| crystal | space group | functional | shear modulus [GPa] | elastic modulus (E) [GPa] |
|---|---|---|---|---|
| Ce1 N2 Sm1 | I4₁/amd, tetragonal | r²SCAN | 95 | 233 |
| Ni3CuAlSi3 | R3 | r²SCAN | 26 | 75 |
| As1 Si3 Ta2 | Pmma, orthorhombic | r²SCAN | 131 | 316 |
| Li4 Mg2 Se2 Si1 | P3̄m1, trigonal | r²SCAN | 34 | 80 |